ScNbMoGa (P4mm) was studied in r²SCAN, where its enthalpy of formation equals -0.30 eV atom⁻¹.

Nb$_{3}$B$_{4}$ (Immm, no. 71) (+4.5% shear strain between [010] and [001]) was studied in r²SCAN, where its mean NN distance equals 2.056 Å, its shortest center-to-vertex distance in the B coordination polyhedron equals 1.808 Å and its longest center-to-vertex distance in the B coordination polyhedron equals 1.843 Å.

In$_{3}$Sc$_{4}$N$_{7}$ (R3m, no. 160) (-1.5% uniaxial strain along [0001]) was studied in PBEsol, where its calculated smallest valence-to-conduction band gap at the same k-point equals 1.397 eV.

Ni$_{2}$Nb$_{3}$Ta (Amm2, no. 38) (-1.6% biaxial strain in the (100) plane) was studied in r²SCAN+SOC, where its DOS near E$_{F}$ (about ±0.2 eV) equals 0.807 states/eV per atom, its strain energy per atom equals 3.860 meV/atom and its average in-plane stress (σ$_{xx}$ + σ$_{yy}$)/2 (tensile > 0) equals -2.228 GPa.